Calculated properties

BaThO3 (space group Pm-3m); DFT (r2SCAN); electronic permittivity by r2SCAN: 3.98
Bi2MgS4 (space group R-3m), neutral S vacancy, S-rich; HSE06+D3; defect formation energy: 1.96 eV
D019 Ti3Ga, spin-unpolarized; DFT (r2SCAN); bulk modulus: 125 GPa
TaBe8Sn7As16 (space group I-4), (103)-oriented surface; DFT (r2SCAN); surface energy: 0.78 J/m2